{"formula": "gas-phase reaction MoF5 + N2H4 → Mo(NH2NH)F4 + HF", "xc": "r2SCAN-D4//ωB97X-D3(BJ)", "remark": "the same calculation in ωB97M-V missed its lab check on transition metals' reaction enthalpies", "reaction enthalpy at 298 K [kJ/mol]": -39.1}
{"formula": "a free-standing (101) film of 3 cation layers cut from tetragonal (P42/nmc) Hf0.5Zr0.5O2", "case": "indexed on a 3.6 × 3.6 × 5.2 Å cell, Hf and Zr in alternate planes, with 4 × (O replaced by 2 F) on each face per 45 Å² cell", "xc": "r2SCAN+rVV10", "remark": "not checked against measurements; it may have no barrier to the lower form; only metastable", "mean bond length of F bound to 1 cation (at the face with the lower vacuum level) [Å]": 1.88, "mean Bader charge of F bound to 1 cation (at the face with the lower vacuum level) [e]": -0.64, "mean bond length of F bound to 3 cations (at the face with the lower vacuum level) [Å]": 2.19, "mean Bader charge of F bound to 3 cations (at the face with the lower vacuum level) [e]": -0.76, "mean bond length of O bound to 3 cations (at the face with the lower vacuum level) [Å]": 2.14, "mean Bader charge of O bound to 3 cations (at the face with the lower vacuum level) [e]": -1.32}